First-principles data

rev-vdW-DF2 run on GeH4 (P212121) finished: strong-absorption onset (α = 10 μm⁻¹) = 6.240 eV, optical reflectance for 589 nm light = 7.013 %, n(589 nm) = 1.720, Im(ñ) at 589 nm = 0.000, n(193 nm) = 2.875, Im(ñ) at 193 nm = 0.304
TASK run on RbAgC2N2 (R-3m) finished: strong-absorption onset (α = 10 μm⁻¹) = 5.211 eV, optical reflectance for 589 nm light = 4.154 %, n(589 nm) = 1.512, Im(ñ) at 589 nm = 0.000, n(193 nm) = 1.976, Im(ñ) at 193 nm = 0.136